Computed values

[PBEsol] tetragonal AsCa₂H(100) (P4/nmm), 8.7 Å film: ionization energy = 2.9 eV
[r2SCAN+D3(BJ)-ATM] monoclinic ordered Sn₀.₁₂₅Si₀.₈₇₅C (C2), boron-on-carbon substitution (site 1 of 4), 1 in 24 (remark: doubtful: the cell isn't fully relaxed): substitution energy = 2.3 eV
[PBEsol] double perovskite CoFeLa₂O₆(112̄0) (R3̄), 10.9 Å film: largest spin moment on one atom = 3.017 μB
[AM05] triclinic Al₂In₅NP₆ (P1), carbon-on-phosphorus substitution (site 3 of 6), 1 in 12 (remark: doubtful: it includes the strain energy of another functional's geometry): substitution energy = 2.8 eV